First-principles data

Task: estimate the r²SCAN+rVV10 result for the Cu self-interstitial in CuGeAsTe in R3m.
Answer: difference in total cell magnetic moment (with minus without one interstitial Cu atom) 0.00 μ_B

Q: What does r²SCAN+rVV10 give for interstitial Cu in CdZn4Te4S in Imm2?
A: The difference in total cell magnetic moment (with minus without one interstitial Cu atom) is 0.00 μ_B.